Q: What does DFT-PBEsol give for CaNi5 (P6/mmm)?
A: The cell volume per atom is 13.1 Å^3/atom.